DFT results

Calculations on Cr$_2$ZnTeSe$_3$ in R$\bar{3}$m, rhombohedral with DFT-PBEsol yield a theoretical density of 5.93 g/cm3 and an electronic density of states at the Fermi level N(E$_F$) of 0.07 per eV per atom.
Calculations on Ta3WC3 in R3m with r2SCAN+rVV10 yield a theoretical density of 15.16 g/cm3, an energy relative to the most stable decomposition products of 42 meV/atom, an atomization energy per atom of 8.65 eV/atom and an electronic density of states at the Fermi level N(E$_F$) of 0.26 per eV per atom.